Simulation summary

OH-terminated α-cristobalite SiO₂(101) bearing 4.9 single Si–OH groups per square nanometer, N atom (in C9H17N2O3Zr; bonded to 2 C and Zr; accepting an H bond from O; one of 2 alike) of the adsorbed product of the step O-Zr(C5H5)(NMe2)2* + O3 → O-Zr(C5H5)(NMe2)(NMeCH2-OOOH)* (earlier: ZrCp(NMe2)3 binds at O-H and loses NMe2 as HNMe2), at a coverage of 0.61/nm²; HSE06 ΔSCF on r²SCAN+rVV10 geometries (remark: not checked against measurements; the product may have lower forms); core-level N 1s binding-energy shift (relative to N bonded to 2 C and Zr in gaseous ZrCp(NMe2)3): 0.82 eV
beta-silicon nitride, complex of C replacing N and Si on the N site, charge 0, on the N site with 3 Si at 1.73 Å, atom: N with 3 Si at 1.75 to 1.76 Å, 3.3 Å from the defect; HSE06 ΔSCF on r²SCAN geometries (remark: such values missed their lab check); core-level N 1s binding-energy shift (relative to the same site in the perfect crystal): 0.37 eV; core-level N 1s binding-energy shift (relative to the mean over N's sites in the perfect crystal): 0.07 eV